Calculated properties

crystal & system & theory & remark & result \\
\hline
ruthenium (0001) bearing a complete H adlayer in the fcc positions & surface Ru atom (bonded to 2 H and 9 Ru, and to Si of the adsorbate; level with the adsorbate-free surface's top heavy atom; one of 2 alike) beside intact adsorbed SiH2, areal coverage of 0.99 per square nanometer & RPBE ΔSCF on r2SCAN+rVV10 geometries & its lab check passed, but had no case like this; a bond of the surface opens & Ru 3d5/2 binding energy (referenced to the Fermi level, calibrated to one measured line) 279.81 eV; XPS chemical shift of Ru 3d5/2 from the substrate component -0.19 eV \\
clean RuAl(110) surface & surface Ru atom (bonded to 6 Al and 4 Ru, and to 2 C of the adsorbate; 0.2 Å above the adsorbate-free surface's top heavy atom; one of 2 alike) beside intact adsorbed RuCp2, areal coverage of 1.00 per square nanometer & RPBE ΔSCF on r2SCAN+rVV10 geometries & its lab check passed, but had no case like this; partly dissociated, with a bond stretched by over 18%; its calibration, in a metal, may not carry over; at best metastable, as a reacted form is lower & Ru 3d5/2 binding energy (referenced to the Fermi level, calibrated to one measured line) 278.98 eV \\